Computed values

1. InGa₄P₂Sb₃ (R3m, rhombohedral), biaxial ε_∥ = +0.75%, (0001) plane: PBEsol a 4.229 angstrom, c 51.24 angstrom, calculated density 5.154 g/cm^3, ⟨d_NN⟩ 2.498 angstrom, smallest first-neighbour distance of indium 2.574 angstrom, longest In–X distance (X = first-shell neighbor) 2.822 angstrom
2. Ru3RhCo2Al6 (Cmmm), +0.8% biaxial strain in the (001) plane: r2SCAN a 5.889 angstrom, b-axis length 17.65 angstrom, c 2.948 angstrom, calculated density 7.431 g/cm^3, ⟨d_NN⟩ 2.531 angstrom, smallest first-neighbour distance of cobalt 2.513 angstrom